r2SCAN+rVV10 gives polar Pca2₁ ZrO2 with anion-site N at 3.12% and charge-compensating O vacancies at 1.56% of the O sites (pseudomorphic to the polar phase's (111) plane biaxially strained by 0%, adopting its own minimum-energy orientation, Zr32O61N2 cell) a Q_Bader(Zr), mean of 2.67 e, a Q_Bader(O), mean of -1.35 e and a Q_Bader(N), mean of -1.69 e.